Computed values

| Crystal | Symmetry | Theory | Colour CIELAB (L*) | Colour CIELAB (a*) | Colour CIELAB (b*) | Colour CIELAB (C*) |
|---|---|---|---|---|---|---|
| Al5Si | #65 | r²SCAN | 95 | -1 | -1 | 2 |
| Ba2Mg2Al15 | R-3m | r²SCAN | 90 | 0.00 | 0.00 | 1 |
| Hf2RuGa3 | P63/mmc | r²SCAN | 76 | 4 | 3 | 5 |
| Zr4RhPt | Cmmm | r²SCAN | 82 | 2 | 4 | 4 |
| PbRu2Ce2 | #65 | r²SCAN | 81 | 2 | 2 | 3 |
| Ti3HfN2 | #12 | r²SCAN | 76 | -1 | 1 | 1 |
| Mn3Nb2Sc | #123 | r²SCAN | 76 | 0.00 | 7 | 7 |
| LaHfTiIr2 | I-4m2 | r²SCAN | 75 | 3 | 6 | 6 |
| WNi2Ru | P4/mmm | r²SCAN | 84 | 2 | 3 | 4 |
| YSc2HfN4 | P2/m | r²SCAN | 36 | -7 | -28 | 29 |
| Rh3Sc | #194 | r²SCAN | 82 | 1 | 2 | 2 |
| SnAu2CaGe | #129 | r²SCAN | 72 | 0.00 | -7 | 7 |
| Ga9Mg2Sr3 | #71 | r²SCAN | 82 | 0.00 | -3 | 3 |
| AlMgCa3 | #221 | r²SCAN | 76 | 6 | -1 | 6 |
| SnTi4C2P | #187 | r²SCAN | 75 | 3 | 4 | 5 |
| ZnNiY2Si2 | #25 | r²SCAN | 72 | 12 | 24 | 27 |
| Ti5BBi3 | #193 | r²SCAN | 76 | 2 | 2 | 2 |
| In2PtSr2 | #12 | r²SCAN | 78 | 0.00 | 6 | 6 |
| Mg3Rh3In2 | Pmmm | r²SCAN | 77 | 3 | 10 | 11 |
| Sr2Ca6Ru | Fm-3m | r²SCAN | 80 | 1 | -1 | 2 |
| In2ZnCu5 | #123 | r²SCAN | 78 | -3 | -5 | 6 |
| Mg5Ga3 | Cmmm | r²SCAN | 91 | -1 | -1 | 1 |
| PtPdHfMg | #216 | r²SCAN | 72 | 15 | 14 | 20 |
| Cu4Mg3P4 | #71 | r²SCAN | 71 | -3 | -4 | 5 |